DFT results

Au2GaBSi2 (P-6m2) | PET-OMAD-S (machine-learned potential) | softest optical mode frequency at q = 0 (negative if unstable): -194.4 cm⁻¹
MgCuO2 (P-6m2) | GGA-PBE | atomic volume: 11.2 Å³/atom
Ba4HfZr3O12 (Im-3m) | GLLB-SC | calculated lowest direct bandgap: 6.396 eV
Na2SrSiS4 (P-421m) | GGA-PBEsol | atomic volume: 27.2 Å³/atom
Sr2GaAl2Ge (Pmm2) | GGA-PBE | density of states within about 0.2 eV of the Fermi energy: 0.351 states/eV per atom
Pb2BiTaO6 (Amm2) | GGA-PBEsol | calculated band-gap energy: 1.45 eV
La2NiVO6 (P2_1/c) | PBE+U | heat of formation: -3.02 eV per atom
corundum V2O3 (R-3c) | revTPSS (remark: doubtful) | density of states within about 0.2 eV of the Fermi energy: 0.264 states/eV per atom | DOS spin polarization near EF: 38.53 %
HfZrTi2N4 (Pmmm), under biaxial strain of +1.6% in the (010) plane | GGA-PBE | atomic volume: 11.2 Å³/atom
CdHgSTe (R3m) | GGA-PBE | heat of formation: -0.29 eV per atom
InGaNSb (R3m) | optB88-vdW | elastic stiffness constant C33: 110.3 GPa | elastic stiffness constant C44: 18.24 GPa
NbCrC (P3m1) | DFT-LDA | density of states within about 0.2 eV of the Fermi energy: 0.464 states/eV per atom | average electron speed at the Fermi level: 3.861 10⁵ m/s